ωB97M-V/C-PCM//B3LYP-D4 predicts that the aqueous cleavage of the Si-O bond of Si(OH)2F-OSiH3 (a cluster model of SiO2) by NH2OH (by its O) (3 further explicit waters, etchant at 1 mol/L, associative path) (remark: this method missed its lab check) has a Gibbs energy of activation at 25 °C taken as the largest increase from the reactants or any preceding minimum of 77.7 kJ mol⁻¹ and a log₁₀(k_TST/s⁻¹) per bond (25 °C, [etchant] = 1 M) of -0.8. ωB97M-V/SMD//B3LYP-D4 predicts that the aqueous scission of the silicon–oxygen bond in SiF3-OSiH3 (a molecular model for SiO2) by HF in the presence of H3O⁺ (3 further explicit waters, etchant at 1 mol/L, its parts already together, an alternative to the lowest path found, associative path) (remark: this method missed its lab check) has a Gibbs energy of activation at 25 °C taken as the largest increase from the reactants or any preceding minimum of 45.6 kJ mol⁻¹.